crystal; symmetry; method; lowest optical phonon at the zone centre (negative if imaginary) [cm⁻¹]
KNa2As; Fm-3m; HSE12; 102.9